DFT (r2SCAN) gives Sc3Ni11Si4 (space group P63/mmc) a computed energy gap of 0.00 eV.